Crystal	Symmetry	System	Functional	Remark	Result
hexagonal TaN	P-62m	ε polymorph, pulled along [2-1-10] with the five other stress components held at zero	r2SCAN meta-GGA	-	σ_true (tension, ε = 20.9%) 54.4 GPa; σ_true (tension, ε = 21.2%) 51.0 GPa; σ_true (tension, ε = 22.5%) 23.2 GPa
cubic RhSi	P213	B20 structure, uniaxial tension along [100]	RPBE	-	σ_true (tension, ε = 6.2%) 5.21 GPa; σ_true (tension, ε = 7.5%) 4.93 GPa
tetragonal TiO2	I41/amd	anatase, pulled along [110] with all other stresses relaxed to zero	DFT (PBEsol)	past the first instability in r2SCAN	σ_true (tension, ε = 22.5%) 35.8 GPa; σ_true (tension, ε = 25%) 38.4 GPa; σ_true (tension, ε = 27.5%) 40.7 GPa; σ_true (tension, ε = 30%) 42.6 GPa; σ_true (tension, ε = 32.5%) 44.2 GPa; σ_true (tension, ε = 35%) 45.3 GPa
hexagonal Ti5Si3	P63/mcm	Mn5Si3-type, uniaxial tension along [10-10], other stress components relaxed	DFT (PBEsol)	-	σ_true (tension, ε = 15%) 25.5 GPa; σ_true (tension, ε = 17.5%) 27.4 GPa
cubic RuSi	Pm-3m	strained along the (111) plane normal, no lateral cell relaxation	DFT (PBEsol)	past the first instability in r2SCAN	σ_true (tension, ε = 9%) 23.5 GPa; σ_true (tension, ε = 12%) 27.6 GPa; σ_true (tension, ε = 15%) 30.5 GPa; σ_true (tension, ε = 18%) 32.4 GPa; σ_true (tension, ε = 21%) 33.6 GPa; σ_true (tension, ε = 24%) 34.4 GPa
tetragonal MgF2	P42/mnm	rutile-type structure, uniaxial tension along [110], other stresses relaxed	RPBE	past the first instability in r2SCAN	σ_true (tension, ε = 17.5%) 9.11 GPa
TiN	Fm-3m	ordered alloy with Sc substituting for 1 of 8 Ti atoms, neutral Ti7ScN8 cell of symmetry Fm-3m, in tension along [100], other stresses relaxed	r2SCAN meta-GGA	-	σ_true (tension, ε = 1%) 5.21 GPa; σ_true (tension, ε = 2.5%) 11.8 GPa; σ_true (tension, ε = 5%) 20.3 GPa; σ_true (tension, ε = 7.5%) 26.5 GPa; σ_true (tension, ε = 10%) 30.6 GPa; σ_true (tension, ε = 12.5%) 32.7 GPa
cubic NbN	Fm-3m	stretched along [100] with all other stress components relaxed to a constant 4 GPa hydrostatic pressure, stress and strain in excess of their hydrostatic values	r2SCAN meta-GGA	in r2SCAN the structure is unstable, or nearly so, even before it's strained	σ_true (tension, ε = 15%) 32.7 GPa; σ_true (tension, ε = 17.5%) 31.7 GPa